First-principles data

Within DFT-PBEsol, a substitutional Pb impurity at the Ti site in TiO2-II (substitution level 1/8) is found to have a substitutional energy of 7.2 eV. A substitutional La impurity at the Ba site in BaY2O4 (Cmcm) (substitution level 1/4) was studied in r²SCAN+SOC, where its substitutional energy equals -0.1 eV. Within DFT (LDA), a substitutional Mo impurity at the Cr site (9-fold site) in Cr5B2P (Fmmm) (substitution level 1/20) (remark: doubtful: it includes the strain energy of another functional's geometry) is found to have a substitutional energy of 0.4 eV. Within vdW-DF, Zr substituting for La in La3HfBi5 (P63/mcm) (1 in 12) (remark: doubtful: it includes the strain energy of another functional's geometry) is found to have a substitutional energy of 2.5 eV.